We ran PBE+D3(BJ) on ordered HfS0.5Se1.5 (P3m1, No. 156) (-1% isotropic strain within the (0001) plane) and found that its (0001) out-of-plane strain is 0.380 %.